crystal & symmetry & system & theory & remark & result \\
\hline
CoVO4 & C2/m & Ti substituting for V, 1 in 6 & HSE06 & - & substitution energy -0.1 eV \\
Mg$_2$CdZn$_3$S$_6$ & P31m, #157 & - & PBEsol & - & v$_L$ (polycrystal) 5.226 km/s; speed of sound (shear waves, polycrystal) 2.549 km/s; Debye temperature Θ$_D$ from the average sound velocity 308.1 K \\
GaAl$_3$Mn$_3$YO$_{12}$ & R$\bar{3}$ & - & PBEsol & not the ground state; doubtful & CBM effective mass 1.58 m0 \\
SrMo$_2$Si$_2$C & P4/mmm, #123 & neutral Si vacancy defect (Vac$_\text{Si}$), 24-atom simulation cell, with respect to the elemental phases & r2SCAN & - & energy of formation 1.8 eV \\
Pb$_4$S$_3$Te & Pm, #6 & neutral native Te interstitial (Te$_\text{i}$), 32 atoms/cell & PBE0 & - & calculated maximum gap around the Fermi energy 1.420 eV; calculated HOMO-LUMO energy gap ΔE$_{HL}$ 1.420 eV \\
MgZrNi2 & - & (010) film, about 10 Å thick (on the ordered crystal's own axes), with Cd for the outermost Mg & r2SCAN & - & N(E) within ~0.2 eV of E$_F$ 0.725 states/eV per atom \\
Mo$_2$V$_2$S$_5$Te$_3$ & P3m1, #156 & neutral Mo vacancy defect (Va$_\text{Mo}$) (next to 6 S), 36 atoms/cell & PBEsol+DMFT & - & maximum PM-phase persistent d-shell moment 0.633 μ_B; largest instantaneous d-electron local moment 1.913 μ_B \\
IrAsTe (100) surface & Pmn2$_1$, #31 & 5.9 Å thick layer & PET-OMat-S+D3(BJ) (machine-learned potential) & - & surface energy σ 1.6 J m-2 \\
D03 Fe$_3$Ga & Fm$\bar{3}$m, #225 & Ni on the Fe site (Ni$_\text{Fe}$) (next to 8 Fe), substituted fraction x = 1/24 & r2SCAN & - & lattice parameter along the a axis 5.792 angstrom; doped-site bond distance d$_{avg}$, averaged over the 8 nearest neighbours 2.493 angstrom; relative change in volume per atom -0.147 % \\
Mg$_2$Zn$_5$O$_7$ & Immm, #71 & Cu on the Zn site (Cu$_\text{Zn}$) (site 2 of 3), dopant: Cu, 10% & PBEsol & - & total spin moment per cell 1 μ_B; largest atomic spin magnetic moment 0.577 μ_B \\
Ti$_6$PtSn$_2$ & P$\bar{6}$2m, #189 & Pb on the Sn site (Pb$_\text{Sn}$), substituted fraction x = 1/6 & HSE06 & - & substitution energy 0.9 eV \\
Zr$_5$CN$_4$ & Immm, #71 & - & r2SCAN & - & calculated bandgap energy 0.0 eV \\
Ca2Zn2As3 & P-1 & neutral As-on-Ca antisite (10-fold site), 28-atom cell & r2SCAN & - & average outward displacement of the defect's nearest neighbors -0.020 angstrom; greatest distance moved by any host atom 0.224 angstrom \\
YbAl2Si2 & P-3m1 & - & PET-OMat-S (machine-learned potential) & doubtful: it relaxed to a cell whose proportions differ from the given one's by over 8% & ΔH$_f$ -0.3 eV/atom \\
KBiSSe & R3m & (11-20) surface, 8.3 Å film & r2SCAN+rVV10 & - & conduction band minimum below the vacuum level 2.4 eV \\
Ir$_5$Ge$_7$ & I4mm, #107 & Fe on the Ir site (Fe$_\text{Ir}$) (5-fold site), substituted fraction x = 1/15 & r2SCAN-L & - & N(E) within ~0.4 eV of E$_F$ 0.416 states/eV per atom \\